When Al2Pt3Sr [P6/mmm, No. 191] is calculated with LAK, the density of states within about 0.4 eV of the Fermi level is 0.285 states/eV per atom.
We ran rev-vdW-DF2 on the W(V) defect in VTi3C2P2 [P3m1, No. 156] (1-in-4 replacement) and found that its density of states within about 0.4 eV of the Fermi level is 0.421 states/eV per atom.
We ran HSE06 on the Cd(Pd) defect (site 2 of 2) in D022 Pd3Ta (1-in-27 replacement) and found that its density of states within about 0.4 eV of the Fermi level is 0.291 states/eV per atom.
We ran N12 on the V(Pd)^0 defect in Ga4PdSc [P2_1/m, No. 11] (cell size N_atoms = 24) and found that its density of states within about 0.4 eV of the Fermi level is 0.361 states/eV per atom.
We ran HSE06 on the Sr(La) defect in Pt2LaB [P3_212, No. 153] (1-in-9 replacement) and found that its density of states within about 0.4 eV of the Fermi level is 0.219 states/eV per atom.
When Ga substituting for Ti in Ti2C [I41/amd] (1 in 16) is calculated with WC, the density of states within about 0.4 eV of the Fermi level is 0.569 states/eV per atom.
When L12 AgPt3 [Pm-3m, No. 221] is calculated with OFR2, the density of states within about 0.4 eV of the Fermi level is 0.853 states/eV per atom.
We ran r2SCAN on Ga substituting for Si (site 7 of 8) in Si8Ge5Sn3 [Cm] (1 in 16) and found that its density of states within about 0.4 eV of the Fermi level is 0.088 states/eV per atom.
We ran HISS+SOC on NbZrCo4Ge4 [Cmmm, No. 65] and found that its density of states within about 0.4 eV of the Fermi level is 0.318 states/eV per atom and its energy of mixing from Co2ZrGe2 and Co2NbGe2 in the I4/mmm structure is 2.383 meV/atom.
When NiPt2Si4 [R-3m, No. 166] is calculated with HSE06, the density of states within about 0.4 eV of the Fermi level is 0.270 states/eV per atom.
When the H(i)^0 defect in Nb5SiAs2 [C2/c, No. 15] (cell size N_atoms = 32) is calculated with PBEsol (remark: doubtful: it relaxed to a cell whose proportions differ from the given one's by over 8%), the density of states within about 0.4 eV of the Fermi level is 0.531 states/eV per atom.
When NbRuIr2 [P4/mmm] is calculated with r²SCAN+D3(BJ)+SOC, the density of states within about 0.4 eV of the Fermi level is 0.647 states/eV per atom.